First-principles data

At the r2SCAN meta-GGA level, an In atom (bonded to 5 O; 2.74 Å from the defect) at interstitial H (charge -1; as a hydroxyl; nearest metals Ga at 2.4 Å, Zn at 2.7 Å, In at 2.7 Å, In at 2.9 Å and Ga at 2.9 Å) in amorphous InGaZnO4 of low density (4.75 g/cm³) (remark: such values missed their lab check, which had only other elements; a learned potential made the glass; it may ionize in a larger cell; metals trap two of the electrons, and in HSE06 such forms are almost never as stable as charge +1) shows a ¹¹⁵In quadrupole coupling C_Q (eQV_zz/h) of 295 MHz and an electric-field-gradient (EFG) asymmetry η of 0.18.
At the r2SCAN meta-GGA level, an In atom (bonded to 5 O at 2.08 to 2.23 Å) in amorphous In-Ga-Zn oxide (In:Ga:Zn = 3:1:1) (defect-free, quenched sample 4) (remark: such values missed their lab check, which had only other elements; a learned potential made the glass) shows a ¹¹⁵In quadrupole coupling C_Q (eQV_zz/h) of 223 MHz and an electric-field-gradient (EFG) asymmetry η of 0.72.
According to r2SCAN meta-GGA, an In atom (bonded to 4 O and 1 H; to 4 O without the defect; 1.98 Å from the defect) at interstitial H (charge -1; as H on metal; nearest metals Zn at 1.7 Å, In at 2.0 Å, Ga at 2.9 Å, Zn at 2.9 Å and Zn at 3.2 Å) in amorphous InGaZnO_x (In/Ga/Zn molar ratio 3/1/2) (remark: such values missed their lab check, which had only other elements; a learned potential made the glass; usually not the lowest form at this charge) has a ¹¹⁵In quadrupole coupling C_Q (eQV_zz/h) of -203 MHz and an electric-field-gradient (EFG) asymmetry η of 0.42.
At the HSE06 on r2SCAN geometries level, an In atom (bonded to 6 O; 3.83 Å from the defect) at interstitial H (charge -1; as H on metal; nearest metals In at 1.9 Å, In at 1.9 Å, In at 2.7 Å, In at 2.7 Å and In at 3.4 Å) in amorphous In$_2$O$_3$ (remark: such values missed their lab check, which had only other elements; a learned potential made the glass; usually not the lowest form at this charge; includes a lasting rearrangement of the glass) shows a ¹¹⁵In quadrupole coupling C_Q (eQV_zz/h) of 258 MHz.
According to HSE06 on r2SCAN geometries, an In atom (bonded to 5 O and 1 H; to 6 O without the defect; 2.07 Å from the defect) at an O vacancy holding two H (charge +2; as one H on metal and a hydroxyl; the missing O was bonded to 2 In and 2 Zn; nearest metals Zn at 1.9 Å, In at 2.2 Å, In at 2.2 Å, Zn at 2.6 Å and Zn at 3.5 Å) in amorphous In-Ga-Zn oxide (In:Ga:Zn = 2:1:1) (remark: such values missed their lab check, which had only other elements; a learned potential made the glass) has a ¹¹⁵In quadrupole coupling C_Q (eQV_zz/h) of -261 MHz.
At the r2SCAN with semicore states level, an In atom (bonded to 6 O at 2.05 to 2.39 Å) in amorphous InGaZnO_x (In/Ga/Zn molar ratio 1/3/2) (sample 2, generated by quenching, no defect introduced) (remark: such values missed their lab check, which had only other elements; a learned potential made the glass) shows a ¹¹⁵In quadrupole coupling C_Q (eQV_zz/h) of -315 MHz.
At the HSE06 on r2SCAN geometries level, an In atom (bonded to 5 O at 2.09 to 2.31 Å) in amorphous In-Ga-Zn oxide (In:Ga:Zn = 5:1:6) (defect-free, quenched sample 2) (remark: such values missed their lab check, which had only other elements; a learned potential made the glass) shows a ¹¹⁵In quadrupole coupling C_Q (eQV_zz/h) of 354 MHz.
At the LAK on r2SCAN geometries level, an In atom (bonded to 5 O; to 6 O without the defect; 2.30 Å from the defect) at an O vacancy (charge 0; the missing O was bonded to 4 In; nearest metals In at 1.9 Å, In at 2.1 Å, In at 2.3 Å, In at 2.3 Å and In at 3.4 Å) in amorphous InGaZnO_x (In/Ga/Zn molar ratio 10/1/1) (remark: such values missed their lab check, which had only other elements; a learned potential made the glass) shows a ¹¹⁵In quadrupole coupling C_Q (eQV_zz/h) of 275 MHz.